Formula	Symmetry	Case	Theory	Density of states within about 0.4 eV of the Fermi level [states/eV per atom]
rhombohedral PtTe	No. 166	Ir-for-Pt substitution, 1/14 substitution	hybrid DFT (HSE06)	0.386